First-principles data

At the PET-OMAD-S (machine-learned potential) level, BAl6N6As (R3m) shows a formation energy of -1.03 eV/atom.
At the PET-OMAD-S (machine-learned potential) level, Cu4SnSb (R-3m) shows a formation energy of 0.12 eV/atom.